Compound, Symmetry, Case, Theory, Remark, Result
Ge3Si, C2/m, +1% uniaxial strain along [100], DFT (PBEsol), -, volume 22.3 Å³/atom
TiSiP, No. 129, +1.5% uniaxial strain along [110], r2SCAN meta-GGA, -, ⟨ε⊥⟩ -0.199 %
W2V2STe7, No. 156, +2% biaxial strain in the (0001) plane, HSE06 hybrid DFT, -, calculated energy band gap 0.00 eV
Ag4Ge, No. 125, -, HSEsol, doubtful, electronic density of states near the Fermi level (within about 0.2 eV) 0.265 states/eV per atom
Mg2Sc6O, No. 225, -2.4% biaxial strain in the (001) plane, AM05, -, calculated energy band gap 0.00 eV
Cu2ZnSnS2Se2, No. 1, P1 order with 67% unlike pairs, vdW-DF-cx, doubtful: the gap is so narrow that the bands may be crossed or inverted, calculated energy band gap 0.12 eV
Rb2AgBr7, I4/mmm, -, r2SCAN meta-GGA, -, CBM effective mass 0.22 m0
TiSi3O8, No. 65, -, HSE06 hybrid DFT, -, calculated Eg (direct) 3.624 eV